First-principles data

At the r2SCAN+DMFT at 600 K with no U on the anions level, V2HfO6 (Pbcn, No. 60) (double counting: following, bands: r2scan, kelvin: 600, wavelength: 633) (remark: as a metal, which may be false) shows a PM-state gap in the DMFT optical-response calculation of 0.0 eV, a 633 nm optical reflectivity within DMFT of 16 %, an absorption coefficient at a wavelength of 633 nm from dynamical mean-field theory of 3.8 per μm, a ∫σ_DMFT(ω)dω/∫σ_band(ω)dω for ħω below 0.5 eV of 27 %, a solar absorptance α_s of the smooth metallic surface (DMFT) of 81 % and a DMFT luminous transmittance of a 10 nm thick metallic film of 86 %.
At the r2SCAN+DMFT at 600 K with no U on the anions level, VCa2O3 (Immm, No. 71) (double counting: following, bands: r2scan, kelvin: 600, wavelength: 633) shows a PM-state gap in the DMFT optical-response calculation of 2.4 eV, a 633 nm optical reflectivity within DMFT of 12 %, an absorption coefficient at a wavelength of 633 nm from dynamical mean-field theory of 0.0 per μm, a DMFT absorption onset (α = 5 μm⁻¹) in the insulating state of 3.3 eV and a solar-weighted absorptance of a 200 nm layer from dynamical mean-field theory of 5.1 %.
At the r2SCAN+DMFT at 600 K with no U on the anions level, O3-nickel dioxide (double counting: following, bands: r2scan, kelvin: 600, wavelength: 633) shows a PM-state gap in the DMFT optical-response calculation of 1.4 eV, a 633 nm optical reflectivity within DMFT of 44 %, an absorption coefficient at a wavelength of 633 nm from dynamical mean-field theory of 27.9 per μm, a DMFT absorption onset (α = 5 μm⁻¹) in the insulating state of 1.6 eV and a solar-weighted absorptance of a 200 nm layer from dynamical mean-field theory of 60 %.
At the PBEsol+DMFT at 600 K with no U on the anions level, CaLa2CoO6 (P21/c) (double counting: following, bands: pbesol, kelvin: 600, wavelength: 633) shows a PM-state gap in the DMFT optical-response calculation of 0.4 eV, a 633 nm optical reflectivity within DMFT of 21 %, an absorption coefficient at a wavelength of 633 nm from dynamical mean-field theory of 6.4 per μm, a DMFT absorption onset (α = 5 μm⁻¹) in the insulating state of 1.3 eV and an α_sol (200 nm insulator film, DMFT) of 71 %.
At the PBEsol+DMFT at 600 K with no U on the anions level, CaMgFe2Ti4O12 (Immm) (double counting: following, bands: pbesol, kelvin: 600, wavelength: 633) shows a PM-state gap in the DMFT optical-response calculation of 0.6 eV, a 633 nm optical reflectivity within DMFT of 22 %, an absorption coefficient at a wavelength of 633 nm from dynamical mean-field theory of 8.0 per μm, a DMFT absorption onset (α = 5 μm⁻¹) in the insulating state of 1.4 eV and an α_sol (200 nm insulator film, DMFT) of 64 %.